{"formula": "orthorhombic VKBrCl5", "sg": "Imm2, orthorhombic", "xc": "LDA", "remark": "doubtful: the cell and its end members may not have kept one structure", "mixing enthalpy with respect to F-43m KVCl6 and F-43m KVBr6 [meV per atom]": -7.128}
{"formula": "orthorhombic VKBr5Cl", "sg": "Imm2, orthorhombic", "xc": "r²SCANh", "remark": "doubtful: it includes the strain energy of another functional's geometry", "mixing enthalpy with respect to F-43m KVCl6 and F-43m KVBr6 [meV per atom]": -3.286}